Computed values

At the ωB97M-V/SMD//B3LYP-D4 with no outer waters level, [GeCl₃]- in aqueous media (trigonal pyramidal, singlet) shows an intrinsic atomic orbital charge on Ge of 0.51 e and a mean intrinsic atomic orbital charge per Cl ligand of -0.50 e.